DFT results

Within r2SCAN+rVV10, wurtzite ZnO with 16.7% Mg on the cation sublattice ((0001) film at -2% biaxial strain, one quasi-random Zn40Mg8O48 cell, single domain) is found to have an electronic (clamped-ion) part of the piezoelectric coefficient e33 of -0.64 C/m2, an internal-strain contribution to the piezoelectric constant e33 of 1.75 C/m2 and a clamped-ion elastic stiffness C33 of 338 GPa.